Compound & System & Functional & Remark & Film in-plane strain set through the basal cell parameter (positive in tension) [%] & in-plane strain imposed via lattice parameter c (positive = tensile) [%] \\
\hline
rutile TiO2 with 2 Y for Ti and 1 O vacancy in 8 formula units & lowest arrangement found, (101) film clamped to the lattice of IrO2, space group P1 & r2SCAN+rVV10 & not checked against measurements; the rutile cell is partly reconstructed; the film keeps a shear from its dopants' order & -5.57 & 0.77 \\